At the r2SCAN meta-GGA level, polar orthorhombic (Pca21) HfO2 with Ce on 12.5% of the cation sites, with the dopants clustered on neighbouring sites (stress-free, Hf28Ce4O64 cell, uniform polarization reversal with the polar and spacer layers swapping roles) (remark: the same calculation in r2SCAN+rVV10 missed its lab check; another path to the same state is lower; real films switch at far lower fields) shows a homogeneous-switching coercive field from the path's steepest slope, forward of 12.8 MV/cm and an intrinsic coercive field from the maximum slope of the switching path, backward of 10.0 MV/cm.